With r²SCAN, we obtain for Cu2MnSiS3Se (space group Cm) a maximum local spin moment of 4.345 μ_B.